DFT results

Within DFT-PBEsol, Au₂SiSTe₂ in I4mm is found to have a volume of 22 Å³ per atom.

Within DFT-PBEsol, ZnN6 in C2 (remark: doubtful) is found to have a mean electron mass of 1.35 electron masses.

BaSrY₂O₅ in P1̄ (P1̄-ordered, unlike-pair fraction 0%) was studied in DFT-HSE06, where its density equals 5.369 g/cm³, its mean distance to the nearest neighbour equals 2.318 Å, its lattice constant a equals 6.456 Å, its lattice constant b equals 6.511 Å and its lattice constant c equals 8.190 Å.

In₂Au₂Sn₃ in I4/mmm (ε_[010] = +1.5%, uniaxial) was studied in PET-OMat-S (machine-learned potential), where its volume equals 25 Å³ per atom.

Within SevenNet-0 (machine-learned potential), Ti2Ta3Nb3 in Immm is found to have a shear modulus (Hill average) of 7.30 GPa, a Young's modulus (Hill average) of 21.57 GPa, a Poisson's ratio (Hill average) of 0.478, a longitudinal speed of sound in a polycrystal of 4.002 km/s, a transverse speed of sound in a polycrystal of 0.829 km/s and an elastic Debye temperature of 107.8 K.

Sc₂NiAlO₆ in R3 was studied in optB88-vdW, where its density of states within about 0.2 eV of the Fermi level equals 0.424 states/eV per atom, its spin polarisation near the Fermi level equals 100 % and its largest spin moment on one atom equals 0.754 μB.

Within DFT-r2SCAN, LuOH in F-43m is found to have a calculated smallest direct gap of 4.556 eV.

RbAg₃S₂ in C2/m was studied in AM05, where its mean electron mass equals 0.17 electron masses.

Within HISS, C₁₈H₁₆N₂O₄ in P1̄ (at a pressure of 1.5 GPa) is found to have a calculated smallest direct gap of 3.774 eV and a hole mass (harmonic mean over directions) of 2.628 m_e.

Within DFT-PBEsol, NaLiBa₂Nb₄O₁₂ in I4/mmm (at a pressure of 3 GPa) is found to have a volume of 13 Å³ per atom.

C₂₂H₁₂Se₄ in P1̄ was studied in r2SCAN+rVV10, where its volume equals 11 Å³ per atom.

Within MACE-MPA-0 (machine-learned potential), SnBi₂HfO₆ in R3 (remark: without LO-TO splitting) is found to have a top optical phonon of 570 cm⁻¹.